Hf2NiN2 (No. 139) was studied in r2SCAN, where its interband imaginary permittivity ε″ at 0.5 eV equals 20, its interband imaginary permittivity ε″ at 0.75 eV equals 13, its interband imaginary permittivity ε″ at 1 eV equals 9.4, its interband imaginary permittivity ε″ at 1.25 eV equals 8.3, its interband imaginary permittivity ε″ at 1.5 eV equals 7.2 and its interband imaginary permittivity ε″ at 2 eV equals 7.8. Within r2SCAN, Al13Au9Sr4 (No. 187) is found to have an average Bader volume of Sr of 18.4 Å3, an average Bader volume of Au of 34.9 Å3 and an average Bader volume of Al of 10.0 Å3.